Computed values

Task: estimate the HSE06 result for a 2D slab of ordered In0.5Ga0.5S0.5Te0.5.
Answer: theoretical widest gap in the density of states around EF 0.915 eV and theoretical E_gap (HOMO-LUMO) 0.915 eV

Q: What does HSE06 give for RaBiO2I(100) in Cmcm (film thickness 12.3 Å)?
A: The theoretical minimum vertical band gap is 2.382 eV.

Q: What does HISS give for Co5Si in P4/mmm (remark: doubtful: the cells may be in different spin or electronic states, so their differences needn't come from the stated change)?
A: The near-Fermi-level density of states (DOS, window half-width ≈ 0.2 eV) is 0.333 states/eV per atom, the spin polarization near the Fermi level is -38.26 % and the maximum local spin moment is 2.167 Bohr magnetons.

Task: estimate the LDA result for Au(V) in C15 TaV2 in Fd-3m (1/16 substitution) (remark: doubtful: it includes the strain energy of another functional's geometry).
Answer: energy of substitution -0.9 eV